* YNi2RuB (P4/mmm): r2SCAN zz component of the Ru electric-field-gradient tensor in its principal axis system -8.21 ×10²¹ V/m², ruthenium electric field gradient (EFG) asymmetry parameter 0.00, unsigned quadrupole coupling constant (QCC) of Ru 91.3 MHz, highest-frequency Ru NQR line 27.4 MHz, zz component of the B electric-field-gradient tensor in its principal axis system -0.26 ×10²¹ V/m², boron electric field gradient (EFG) asymmetry parameter 0.00
* Tl2SmErS4 (P2/m, no. 10): r²SCAN+rVV10 shifted to the HSE06 gap (remark: 4f levels left out) calculated absorption onset relative to the band gap 1.16 eV, direct absorption onset at α = 10 μm⁻¹ 3.72 eV, direct contribution to the absorption coefficient at 589 nm 0.00 per μm, η_max of an ideal 0.5 μm thick solar cell (direct transitions only) 2.5 %
* K2CeSi6O15 (C2/c): r2SCAN K/G 2.34, longitudinal sound velocity 4.84 km/s, transverse wave speed cT 2.52 km/s, vm 2.82 km/s, θ_Debye 348 K, minimum lattice thermal conductivity κ_min 0.94 W/(m K)
* PrYNBr3 (C2/m): r²SCAN+rVV10 formation enthalpy -2.1 eV per atom
* PbMgMn2Cl8 (P2/m, no. 10): r²SCAN+U+rVV10 magnitude of the spin contribution to the manganese magnetic moment in the presence of SOC 4.51 μB
* Fr3Ag2F6 (I4/mmm, no. 139): r2SCAN magnitude of the spin contribution to the silver magnetic moment in the presence of SOC 0.17 μB
* RuIrGaGe (F-43m, no. 216): r2SCAN bare plasma frequency ωpl 4.14 eV, rms electron group velocity at EF 8.76 ×10⁵ m/s, ρ0λ product 27.5 ×10⁻¹⁶ Ω m²
* filled skutterudite CeFe4P12: r²SCAN + SOC spin splitting ΔEVB 0.00 meV, linear-in-k valence-band spin-splitting parameter 0.00 eV Å, SOC-induced conduction-band spin splitting 0.00 meV, conduction-band spin-splitting constant α 0.00 eV Å